Crystal; Space group; Case; Functional; Remark; Result; measured
Hf; Fm-3m; -; LDA (VWN); -; density of states within about 0.2 eV of the Fermi level 1.521 states/eV per atom; -
NbSnS₂Se₂; P2/m, no. 10; -2.4% biaxial strain in the (100) plane, other dimensions held; DFT (LDA); -; "density of states within about 0.2 eV of the Fermi level 0.461 states/eV per atom; mean in-plane stress, positive in tension -3.814 GPa"; -
face-centered cubic elemental ruthenium; -; -; DFT-PBE; -; "density of states within about 0.2 eV of the Fermi level 1.113 states/eV per atom; mean Fermi velocity 6.665 10⁵ m/s; shear modulus (Hill average) 183.7 GPa; Young's modulus (Hill average) 459.0 GPa; elastic constant C11 469.2 GPa; elastic constant C12 223.1 GPa"; Ru (P63/mmc): shear modulus 172 GPa, Young's modulus 414 GPa (annealed)
Ta₃Mn₃Al₂; R3m, no. 160; -; DFT-PBEsol; doubtful; "density of states within about 0.2 eV of the Fermi level 0.961 states/eV per atom; spin polarisation near the Fermi level -16.16 %; largest spin moment on one atom 1.418 μB"; -